DFT results

SrZrO3 in C2/m / DFT-PBEsol / lattice parameter a: 11.76 angstrom / cell parameter along the b axis: 3.847 angstrom / lattice parameter c: 6.700 angstrom
Pd₄SiP(110) in #141, 8.0 Å thick / DFT-PBEsol (remark: doubtful) / mean density of states in a window of roughly ±0.2 eV centred on E_F: 0.412 states/eV per atom
Cu₂ZnSiS₂Se₂ in #5, iodine incorporated on the sulfur sublattice, sublattice concentration 1/8 / r2SCAN50 / calculated HOMO-LUMO energy gap ΔE_HL: 3.145 eV / net spin magnetic moment per cell: 1 μB / maximum spin magnetic moment on a single atom: 0.272 μB
Ba₂AuTe₂F₂ in #115, neutral fluorine vacancy defect (site 1 of 2), 28 atoms/cell / DFT (LDA) / mean density of states in a window of roughly ±0.4 eV centred on E_F: 0.434 states/eV per atom
NbW3S6Se2 in Imm2, neutral S vacancy (next to 1 Nb and 2 W), 24-atom cell, from the pure elements / r2SCAN+D3(BJ) / defect formation energy: 3.57 eV
MgAu₂F₈ in #14, bismuth incorporated on the magnesium sublattice, sublattice concentration 1/4 / TM / net spin magnetic moment per cell: 0.999 μB / maximum spin magnetic moment on a single atom: 0.609 μB
Cd₂Zn₂SeTe₃ in #115, bismuth incorporated on the tellurium sublattice (next to 4 Cd), sublattice concentration 1/12 / hybrid DFT (HSE06) / calculated HOMO-LUMO energy gap ΔE_HL: 0.000 eV / maximum spin magnetic moment on a single atom: 0.308 μB
HfTiGe₂O₈ in #6, sulfur incorporated on the oxygen sublattice (site 7 of 8), sublattice concentration 1/32 / DFT (r2SCAN) (remark: doubtful: the cells may differ in a second way, such as a distortion that only some of them made, so their differences needn't come from the stated change) / substitution energy E_sub: 3.04 eV
CdZn₂STe₂(112̄0) in #156, 8.5 Å thick / hybrid DFT (HSE06) / calculated electronic band gap: 2.49 eV
Ti₄In in #71 / DFT-PBEsol / K_0: 115 GPa
Rb2Sb2SSe3 in P1, P substituting for Se (site 1 of 3), 1 in 12 / DFT (LDA) / net spin magnetic moment per cell: 1 μB / maximum spin magnetic moment on a single atom: 0.419 μB
Ag₂Cu₇(112̄0) in #148, 4.6 Å thick / DFT (LDA) (remark: doubtful) / mean density of states in a window of roughly ±0.2 eV centred on E_F: 0.308 states/eV per atom
LaTaSi3 in P63/mmc, (11-20) surface, 6.2 Å film / DFT (r2SCAN) / surface energy: 1.66 J/m2
NiAg2Cu2Ir2 in Cm / MACE-MPA-0 (machine-learned potential) / enthalpy of formation: 0.34 eV per atom
ScGeNbO6 in P42nm, Fe substituting for Ge, 12.5% Fe / r2SCAN+rVV10 / net spin magnetic moment per cell: 4 μB / maximum spin magnetic moment on a single atom: 3.246 μB
WMoSe₂Te₂ in #164, bromine incorporated on the tellurium sublattice (site 2 of 2), sublattice concentration 1/16 / rVV10 / calculated HOMO-LUMO energy gap ΔE_HL: 0.000 eV